Calculations on the (11$\bar{2}$0) surface plane of trigonal Zn$_{2}$HgMgS$_{4}$ in #156 (7.8 Å thin film) with DFT-PBEsol yield an average nearest-neighbor distance ⟨d$_{NN}$⟩ of 2.330 Å, a slab thickness between the outermost nuclei of 6.740 Å and a minimum atomic pair distance r$_{min}$ of 2.235 Å.
Calculations on the (11$\bar{2}$0) surface plane of rhombohedral ZnCdO$_{2}$ in #160 (5.1 Å thin film) with DFT-PBE yield an average nearest-neighbor distance ⟨d$_{NN}$⟩ of 1.969 Å, a slab thickness between the outermost nuclei of 3.654 Å and a minimum atomic pair distance r$_{min}$ of 1.872 Å.